Calculated properties

Formula, Symmetry, Case, Method, Remark, Energy of substitution [eV]
Ca2AuZn2As3, #194, "antimony on the arsenic site (3-fold site), 1/18 substitution", PBEsol+D3(BJ), doubtful: it includes the strain energy of another functional's geometry, 0.80